Computed values

zinc-blende GaP in F-43m, Au on Ga's site, charge -1, spin 1/2, about Cs symmetry, nucleus: P with 4 Ga at 2.36 to 2.38 Å, 7.69 Å from the atom with the most spin, mean of 2 alike by DD-PBE0 on HSE06 geometries (remark: the isotropic part lacks core polarization) → ³¹P isotropic hyperfine interaction a_iso 27.9 MHz, dipolar ³¹P hyperfine coupling T (A∥ = A_iso + 2T) 9.54 MHz
hafnon (hafnium orthosilicate), N-P pair (N_O–P_Si), charge -1, spin 1/2, about C1 symmetry, nucleus: P with 3 O at 1.55 to 1.58 Å and 1 N at 1.56 Å, part of the defect, 3.65 Å from the atom with the most spin by DD-PBE0 on HSE06 geometries (remark: this charge is never the stable one; the isotropic part lacks core polarization) → ³¹P isotropic hyperfine interaction a_iso 2.98 MHz, dipolar ³¹P hyperfine coupling T (A∥ = A_iso + 2T) 3.05 MHz